Computed values

O trapped at a vacancy of Mo in MoSi2 [I4/mmm] was studied in r²SCAN (remark: not checked against measurements), where its log10 of the vacancy concentration per host atom required to trap 50% of the O at 100 °C equals -47.3, its log10 of the vacancy concentration per host atom required to trap 50% of the O at 400 °C equals -26.7 and its log10 of the vacancy concentration per host atom required to trap 50% of the O at 800 °C equals -17.1. Within PBEsol on rescaled r2SCAN geometries, the V_Zr–O complex in ZrN (zirconium nitride) [Fm-3m] (remark: not checked against measurements; a site further from the vacancy may bind it more) is found to have a log10 of the vacancy concentration per host atom required to trap 50% of the O at 100 °C of -3.3, a log10 of the vacancy concentration per host atom required to trap 50% of the O at 400 °C of -2.3 and a log10 of the vacancy concentration per host atom required to trap 50% of the O at 800 °C of -1.9.